Task: estimate the DFT-r2SCAN result for the (112̄0) face of rhombohedral copper chromium disulfide (R3m, #160) (5.2 Å film).
Answer: ⟨dNN⟩ 2.245 Å, height difference between the highest and lowest nuclei in the film 3.667 Å and shortest interatomic contact 2.176 Å

Task: estimate the DFT-PBE result for the (112̄0) face of rhombohedral NaCrSe₂ (R3̄m, #166) (3.8 Å film).
Answer: ⟨dNN⟩ 2.542 Å, height difference between the highest and lowest nuclei in the film 2.211 Å and shortest interatomic contact 2.414 Å

Q: What does DFT-PBE give for the (111) surface of Ag (Fm-3m) (7.2 Å film)?
A: The ⟨dNN⟩ is 2.912 Å, the height difference between the highest and lowest nuclei in the film is 4.739 Å and the shortest interatomic contact is 2.912 Å.

Task: estimate the DFT-PBEsol result for the (110) face of rock-salt cerium monosulfide (5.9 Å film).
Answer: ⟨dNN⟩ 2.740 Å, height difference between the highest and lowest nuclei in the film 4.060 Å and shortest interatomic contact 2.675 Å

Task: estimate the DFT-PBEsol result for the (110) face of Heusler VMn₂Al (Fm3̄m, #225) (8.1 Å film) (remark: doubtful).
Answer: ⟨dNN⟩ 2.435 Å, height difference between the highest and lowest nuclei in the film 6.466 Å and shortest interatomic contact 2.365 Å

Q: What does DFT-PBEsol give for the (110) face of tetragonal HfTiN₂ (P4/mmm, #123) (6.6 Å film)?
A: The ⟨dNN⟩ is 2.124 Å, the height difference between the highest and lowest nuclei in the film is 4.562 Å and the shortest interatomic contact is 1.996 Å.

Q: What does DFT-PBE give for the (100) surface of NbSiAs (P4/nmm) (7.0 Å film)?
A: The ⟨dNN⟩ is 2.578 Å, the height difference between the highest and lowest nuclei in the film is 5.223 Å and the shortest interatomic contact is 2.449 Å.

Q: What does PBE+D3(BJ) give for a 2D sheet of monoclinic SnPt₄Se₁₀ (C2/m, #12) (1 layer)?
A: The ⟨dNN⟩ is 2.529 Å, the distance between the outermost atomic planes is 3.060 Å, the unit-cell parameter a is 3.732 Å and the cell parameter along the b axis is 32.20 Å.

Task: estimate the DFT-PBE result for the (110) face of cubic SrHg (Pm3̄m, #221) (14.2 Å film).
Answer: ⟨dNN⟩ 3.418 Å, height difference between the highest and lowest nuclei in the film 11.34 Å and shortest interatomic contact 3.382 Å

Q: What does DFT-PBE give for the (001) face of monoclinic SnGeO₄ (P2₁/c, #14) (5.0 Å film)?
A: The ⟨dNN⟩ is 1.840 Å, the height difference between the highest and lowest nuclei in the film is 4.582 Å and the shortest interatomic contact is 1.758 Å.

Task: estimate the DFT-r2SCAN result for the (010) surface of TaNbAsP (Imm2) (6.8 Å film).
Answer: ⟨dNN⟩ 2.510 Å, height difference between the highest and lowest nuclei in the film 5.592 Å and shortest interatomic contact 2.460 Å

Q: What does DFT-PBE give for the (111) face of vacancy-ordered double perovskite cesium tin(IV) iodide (13.9 Å film)?
A: The ⟨dNN⟩ is 3.178 Å, the height difference between the highest and lowest nuclei in the film is 10.32 Å and the shortest interatomic contact is 2.899 Å.

Task: estimate the DFT-PBEsol result for the (112̄0) face of hexagonal In₂Bi (P6₃/mmc, #194) (10.8 Å film).
Answer: ⟨dNN⟩ 3.174 Å, height difference between the highest and lowest nuclei in the film 8.281 Å and shortest interatomic contact 3.072 Å

Task: estimate the PBE+D3(BJ) result for a 2D sheet of monoclinic WMo₂S₆ (Cm, #8) (1 layer).
Answer: ⟨dNN⟩ 2.404 Å, distance between the outermost atomic planes 3.139 Å and unit-cell parameter a 5.466 Å

Task: estimate the DFT-PBEsol result for the (010) face of orthorhombic PdCuSn₂ (Pnnm, #58) (10.6 Å film).
Answer: ⟨dNN⟩ 2.635 Å, height difference between the highest and lowest nuclei in the film 9.055 Å and shortest interatomic contact 2.622 Å

Task: estimate the DFT-PBE result for the (11-20) surface of WAlN2 (P3m1) (9.0 Å film).
Answer: ⟨dNN⟩ 1.890 Å, height difference between the highest and lowest nuclei in the film 7.736 Å and shortest interatomic contact 1.825 Å

Q: What does PBE+D3(BJ) give for a 2D sheet of orthorhombic BaZrTe₆ (Amm2, #38) (2 layers)?
A: The ⟨dNN⟩ is 3.093 Å, the distance between the outermost atomic planes is 22.70 Å and the mean interlayer d-spacing is 13.06 Å.

Q: What does DFT-PBEsol give for the (010) face of monoclinic Ba₂BiTaO₆ (9.0 Å film)?
A: The ⟨dNN⟩ is 2.132 Å, the height difference between the highest and lowest nuclei in the film is 8.423 Å and the shortest interatomic contact is 1.860 Å.

Q: What does DFT-r2SCAN give for the (110) surface of HfTaB2 (P4/mmm) (9.3 Å film)?
A: The ⟨dNN⟩ is 2.301 Å, the height difference between the highest and lowest nuclei in the film is 7.379 Å and the shortest interatomic contact is 2.190 Å.

Task: estimate the DFT-PBEsol result for the (010) surface of InAlBi2 (Amm2) (9.1 Å film).
Answer: ⟨dNN⟩ 2.945 Å, height difference between the highest and lowest nuclei in the film 6.616 Å and shortest interatomic contact 2.833 Å

Task: estimate the DFT-PBEsol result for the (001) face of monoclinic Ni₃Sn₄ (C2/m, #12) (15.0 Å film).
Answer: ⟨dNN⟩ 2.548 Å, height difference between the highest and lowest nuclei in the film 13.12 Å and shortest interatomic contact 2.461 Å

Task: estimate the DFT-PBEsol result for the (11-20) surface of ScInN2 (P3m1) (5.3 Å film).
Answer: ⟨dNN⟩ 2.047 Å, height difference between the highest and lowest nuclei in the film 3.584 Å and shortest interatomic contact 2.001 Å

Q: What does DFT-PBE give for the (101̄0) face of hexagonal Na₂AgSn (P6₃/mmc, #194) (4.2 Å film)?
A: The ⟨dNN⟩ is 2.930 Å, the height difference between the highest and lowest nuclei in the film is 3.223 Å and the shortest interatomic contact is 2.718 Å.

Task: estimate the DFT-PBE result for the (001) surface of high-temperature clinoenstatite (MgSiO3) (C2/c) (9.9 Å film).
Answer: ⟨dNN⟩ 1.695 Å, height difference between the highest and lowest nuclei in the film 8.458 Å and shortest interatomic contact 1.563 Å

Q: What does DFT-PBEsol give for the (111) face of cuprite (cuprous oxide) (9.8 Å film)?
A: The ⟨dNN⟩ is 1.840 Å, the height difference between the highest and lowest nuclei in the film is 8.725 Å and the shortest interatomic contact is 1.818 Å.

Q: What does DFT-PBEsol give for the (110) face of orthorhombic Sn₂F₃I (Cmcm, #63) (8.1 Å film)?
A: The ⟨dNN⟩ is 2.332 Å, the height difference between the highest and lowest nuclei in the film is 6.936 Å and the shortest interatomic contact is 2.129 Å.

Q: What does DFT-PBEsol give for the (100) face of orthorhombic Ru₂CuAl (Pmn2₁, #31) (8.6 Å film)?
A: The ⟨dNN⟩ is 2.542 Å, the height difference between the highest and lowest nuclei in the film is 6.691 Å and the shortest interatomic contact is 2.499 Å.

Q: What does DFT-r2SCAN give for the (001) face of orthorhombic LaNiSi₂ (Cmcm, #63) (6.1 Å film)?
A: The ⟨dNN⟩ is 2.521 Å, the height difference between the highest and lowest nuclei in the film is 4.310 Å and the shortest interatomic contact is 2.274 Å.

Q: What does DFT-PBEsol give for the (010) face of orthorhombic Sc₃In₂N₅ (Immm, #71) (6.8 Å film)?
A: The ⟨dNN⟩ is 2.223 Å, the height difference between the highest and lowest nuclei in the film is 4.627 Å and the shortest interatomic contact is 2.174 Å.

Q: What does DFT-PBE give for the (001) face of monoclinic AuCu₅ (P2/m, #10) (6.4 Å film)?
A: The ⟨dNN⟩ is 2.590 Å, the height difference between the highest and lowest nuclei in the film is 4.389 Å and the shortest interatomic contact is 2.570 Å.

Q: What does DFT-PBE give for the (001) face of tetragonal PdAu₂ (I4/mmm, #139) (18.1 Å film)?
A: The ⟨dNN⟩ is 2.833 Å, the height difference between the highest and lowest nuclei in the film is 15.70 Å and the shortest interatomic contact is 2.827 Å.

Q: What does DFT-PBE give for the (11-20) surface of GaP (R-3m) (5.8 Å film)?
A: The ⟨dNN⟩ is 2.287 Å, the height difference between the highest and lowest nuclei in the film is 4.305 Å and the shortest interatomic contact is 2.179 Å.